Simulation summary

At the PBE level, a neutral Y antisite on the Sc site (Y_Sc) in Y3Sc4InN8 (No. 47) (32-atom host supercell) shows a computed widest gap near the Fermi level of 0.267 eV and a computed gap between filled and empty levels of 0.267 eV.
According to PBEsol, the (110) facet of PdNiGeSi (No. 25) (4.6 Å thick layer) has a density of states within about 0.2 eV of the Fermi level of 0.301 states/eV per atom.